r2SCAN meta-GGA predicts that the (100) surface of La2Si2O7 (Pnma) has a surface energy per unit area of 0.83 J/m2. r2SCAN meta-GGA gives Pd6PH3 (Pmma) a magnetic moment per atom of 0.00 μ_B/atom.